First-principles data

At the r2SCAN+SOC level, Y$_6$P$_2$As$_3$Sb (space group C2/m) shows a density of states within about 0.4 eV of the Fermi energy of 0.096 states/eV per atom.

At the r2SCAN meta-GGA level, Zr$_{15}$TaHg$_{16}$ (space group I4/mmm) shows a density of states within about 0.4 eV of the Fermi energy of 0.874 states/eV per atom.

According to HSE06 hybrid DFT, Zr$_3$Mn$_2$Au (space group P4/mmm) has a density of states within about 0.4 eV of the Fermi energy of 0.438 states/eV per atom.

At the r2SCAN+rVV10 level, Ni$_3$Cu (space group Pmm2) shows a density of states within about 0.4 eV of the Fermi energy of 1.095 states/eV per atom, a spin polarisation near the Fermi level of -69.96 % and a maximum local spin moment of 0.726 μB.

At the HSE06 hybrid DFT level, Na substituting for Sr (next to 6 Au and 12 Pd) in Sr2Pd5Au5 (space group Pmmm) (1 in 4) shows a density of states within about 0.4 eV of the Fermi energy of 0.291 states/eV per atom.

At the SG4 level, a neutral Ta vacancy (site 1 of 2) in HfTa2TiO8 (space group Cm) (36-atom cell) shows a density of states within about 0.4 eV of the Fermi energy of 0.158 states/eV per atom.

According to v2-sregTM, WNiIrCo (space group Ama2) has a density of states within about 0.4 eV of the Fermi energy of 0.783 states/eV per atom, a spin polarisation near the Fermi level of -13.28 % and a maximum local spin moment of 0.973 μB.

At the DFT (PBEsol) level, Sr$_3$Co$_2$RhIr$_3$Ge$_6$ (space group F222) shows a density of states within about 0.4 eV of the Fermi energy of 0.410 states/eV per atom and a mixing enthalpy with respect to I$\bar{4}$m2 SrRhIrGe$_2$ and I$\bar{4}$m2 SrCoIrGe$_2$ of -1.108 meV atom⁻¹.

According to HSE06 hybrid DFT, YIn$_7$ (space group Fm$\bar{3}$m) has a density of states within about 0.4 eV of the Fermi energy of 0.422 states/eV per atom.

According to r2SCAN+SOC, Sr$_2$Pt$_3$AuGe$_4$ (space group P$\bar{4}$m2) has a density of states within about 0.4 eV of the Fermi energy of 0.412 states/eV per atom.

At the DFT (PBEsol) level, a neutral B interstitial (B$_{i}$) in CoNi$_7$ (space group P$\bar{6}$m2) (24 atoms/cell) shows a density of states within about 0.4 eV of the Fermi energy of 1.433 states/eV per atom, a spin polarisation near the Fermi level of -64.89 %, a net spin magnetisation per cell of 16.24 μB and a maximum local spin moment of 1.772 μB.

At the HSE12s level, Sc$_{10}$In$_3$Te$_3$ (space group P$\bar{6}$2m) shows a density of states within about 0.4 eV of the Fermi energy of 0.610 states/eV per atom.

At the DFT (PBEsol) level, MnRu$_7$Si$_4$ (space group Cm) (small pair separation) shows a density of states within about 0.4 eV of the Fermi energy of 0.788 states/eV per atom, a spin polarisation near the Fermi level of -1.16 %, a net spin magnetisation per cell of 4.088 μB and a maximum local spin moment of 2.311 μB.

According to DFT (PBEsol), TaMoSe$_4$ (space group Pmma) has a density of states within about 0.4 eV of the Fermi energy of 0.556 states/eV per atom.

According to r2SCAN meta-GGA, a Zn atom occupying a Ga lattice site (Zn$_{Ga}$) in Sc$_4$Rh$_2$PtGa (space group R$\bar{3}$m) (sublattice concentration 1/4) has a density of states within about 0.4 eV of the Fermi energy of 0.502 states/eV per atom.

According to HSE06 hybrid DFT, a neutral Pd-on-Cu antisite (Pd$_{Cu}$) in ScPdCu (space group Cmcm) (36 atoms/cell) has a density of states within about 0.4 eV of the Fermi energy of 0.499 states/eV per atom.

According to HSE06 hybrid DFT, a Hf atom occupying a Ca lattice site (Hf$_{Ca}$) in CaRuPd$_2$Ga$_4$ (space group R$\bar{3}$m) (sublattice concentration 1/4) has a density of states within about 0.4 eV of the Fermi energy of 0.287 states/eV per atom.

According to HSE06 hybrid DFT, a Ni atom occupying a Pd lattice site (Ni$_{Pd}$) (site 2 of 2) in YPd$_4$P$_2$ (space group C2/m) (sublattice concentration 1/16) has a density of states within about 0.4 eV of the Fermi energy of 0.293 states/eV per atom.

At the HSE06 hybrid DFT level, a Mn atom occupying a Ti lattice site (Mn$_{Ti}$) in Ti$_2$In$_5$ (space group P4/mbm) (sublattice concentration 1/8) (remark: doubtful: the cells may be in different spin or electronic states, so their differences needn't come from the stated change) shows a density of states within about 0.4 eV of the Fermi energy of 0.374 states/eV per atom and a net spin magnetisation per cell of 2.449 μB.

At the WC level, a Ge atom occupying a Sb lattice site (Ge$_{Sb}$) in InAu$_2$Sb (space group P4/mmm) (sublattice concentration 1/8) shows a density of states within about 0.4 eV of the Fermi energy of 0.419 states/eV per atom.

According to r2SCAN+SOC, a neutral missing C atom (v$_{C}$) (5-fold site) in Hf$_6$C$_5$ (space group R$\bar{3}$m) (33 atoms/cell) has a density of states within about 0.4 eV of the Fermi energy of 0.332 states/eV per atom.

At the HSE06 hybrid DFT level, a Zn atom occupying a Ni lattice site (Zn$_{Ni}$) (4-fold site) in CuNi$_5$Te$_8$ (space group I$\bar{4}$m2) (sublattice concentration 1/10) shows a density of states within about 0.4 eV of the Fermi energy of 0.495 states/eV per atom.

According to r2SCAN+D3(BJ)-ATM, a neutral missing Y atom (v$_{Y}$) in Y$_2$TiPd$_9$ (space group P4/mmm) (24 atoms/cell) has a density of states within about 0.4 eV of the Fermi energy of 0.657 states/eV per atom.

At the DFT-LDA level, a Cl atom occupying an O lattice site (Cl$_{O}$) (next to 1 Ir and 1 W) in NbWIrO$_9$ (space group P3) (sublattice concentration 1/27) shows a density of states within about 0.4 eV of the Fermi energy of 0.334 states/eV per atom.